r2SCAN predicts that Yb2Ni12As7 (space group P-6) has a density of states at the Fermi energy including spin-orbit interaction of 0.91 per eV per atom.
r2SCAN gives MnRuIrGe (space group F-43m) a density of states at the Fermi energy including spin-orbit interaction of 0.35 per eV per atom.
r2SCAN+rVV10 predicts that monoclinic Y4Te5Se (space group C2/m) has a density of states at the Fermi energy including spin-orbit interaction of 0.10 per eV per atom.
r2SCAN predicts that orthorhombic Ti3Ta3Sn2 (space group Pmm2) has a density of states at the Fermi energy including spin-orbit interaction of 0.84 per eV per atom.
r2SCAN gives tetragonal MnFeIr6 (space group P4/mmm) a density of states at the Fermi energy including spin-orbit interaction of 0.86 per eV per atom and a cohesive energy with SOC of 5.94 eV atom⁻¹.
r2SCAN predicts that cubic ScRhSb (space group F-43m) has a density of states at the Fermi energy including spin-orbit interaction of 0.86 per eV per atom.
r2SCAN+rVV10 gives SrBiSb2 (space group P4/mmm) a density of states at the Fermi energy including spin-orbit interaction of 0.49 per eV per atom.
r2SCAN gives Y2MnSn2 (space group C2/m) a density of states at the Fermi energy including spin-orbit interaction of 0.31 per eV per atom.
r2SCAN gives orthorhombic Y2RuAuGa4 (space group Amm2) a density of states at the Fermi energy including spin-orbit interaction of 0.55 per eV per atom.
r2SCAN gives trigonal CdMnPtO6 (space group P-31c) a density of states at the Fermi energy including spin-orbit interaction of 0.41 per eV per atom.
r2SCAN gives hexagonal Sr2PtAuP2 (space group P-6m2) a density of states at the Fermi energy including spin-orbit interaction of 0.22 per eV per atom.
r2SCAN gives monoclinic Ni3PtSi4 (space group Pm) a density of states at the Fermi energy including spin-orbit interaction of 0.27 per eV per atom and a cohesive energy with SOC of 5.20 eV atom⁻¹.
r2SCAN predicts that Rh4Pt5 (space group I4/mmm) has a density of states at the Fermi energy including spin-orbit interaction of 1.45 per eV per atom and a cohesive energy with SOC of 5.22 eV atom⁻¹.
r2SCAN+rVV10 predicts that trigonal La2PdPtSb2 (space group P3m1) has a density of states at the Fermi energy including spin-orbit interaction of 0.17 per eV per atom.
r2SCAN gives Ni2PtGa (space group P4/mmm) a density of states at the Fermi energy including spin-orbit interaction of 0.49 per eV per atom.
r2SCAN gives monoclinic Ag3IrCl2F6 (space group C2/m) a density of states at the Fermi energy including spin-orbit interaction of 0.30 per eV per atom.
r2SCAN predicts that orthorhombic CaLaPt2In4 (space group Amm2) has a density of states at the Fermi energy including spin-orbit interaction of 0.49 per eV per atom.
r2SCAN predicts that rhombohedral Hf3O (space group R32) has a density of states at the Fermi energy including spin-orbit interaction of 0.31 per eV per atom and a cohesive energy with SOC of 6.68 eV atom⁻¹.
r2SCAN predicts that tetragonal Sr2Pt3AgSb4 (space group P-4m2) has a density of states at the Fermi energy including spin-orbit interaction of 0.32 per eV per atom.
r2SCAN predicts that Mo2Pd5Pt5 (space group C2/m) has a density of states at the Fermi energy including spin-orbit interaction of 0.71 per eV per atom.
r2SCAN predicts that tetragonal Hf2Cu3Au (space group P4mm) has a density of states at the Fermi energy including spin-orbit interaction of 0.33 per eV per atom.
r2SCAN gives tetragonal CaPtGa5 (space group P4/mmm) a density of states at the Fermi energy including spin-orbit interaction of 0.27 per eV per atom.
r2SCAN+rVV10 predicts that tetragonal Fr2CuBrCl3 (space group I4mm) has a density of states at the Fermi energy including spin-orbit interaction of 0.12 per eV per atom.
r2SCAN gives tetragonal Hf2In3 (space group P4/m) a density of states at the Fermi energy including spin-orbit interaction of 0.49 per eV per atom.